DFT results

the reaction CH3OH* → CH2OH* + H* on Ru(10-15) precovered with 1.8 PhEt per nm², 1.69 nm² cell, PhEt: ethylbenzene by harmonic transition-state theory on r2SCAN+rVV10//rev-vdW-DF2 (remark: the same calculation in rev-vdW-DF2 missed its lab check on clean surfaces' barriers) -> log10 of the forward rate coefficient in s⁻¹ at 200 °C 8.5, log10 of the forward rate coefficient in s⁻¹ at 300 °C 9.1, log10 of the forward rate coefficient in s⁻¹ at 400 °C 9.6, log10(k_rev/s⁻¹) at 300 °C, per site at unit coverages 4.8
elementary step HI* + Cl* ⟶ HCl* + I* on Cl-precovered Mo(110) at 8.9 Cl per nm², simulation cell of 1.12 nm² in the surface plane by harmonic transition-state theory on RPBE//rev-vdW-DF2 -> 200 °C forward rate constant per site at unit coverages, log10(k/s⁻¹) 2.5, 300 °C forward rate constant per site at unit coverages, log10(k/s⁻¹) 4.1, 400 °C forward rate constant per site at unit coverages, log10(k/s⁻¹) 5.3
splitting of surface-bound NH into adsorbed hydrogen and nitrogen atoms on Rh(211) by harmonic transition-state theory on r2SCAN+rVV10//rev-vdW-DF2 (remark: the same calculation in rev-vdW-DF2 missed its lab check on barriers; the slab's lower magnetic state isn't used) -> log10 of the forward rate coefficient in s⁻¹ at 200 °C 3.2, log10 of the forward rate coefficient in s⁻¹ at 300 °C 5.0, log10 of the forward rate coefficient in s⁻¹ at 400 °C 6.2, log10(k_rev/s⁻¹) at 300 °C, per site at unit coverages 1.9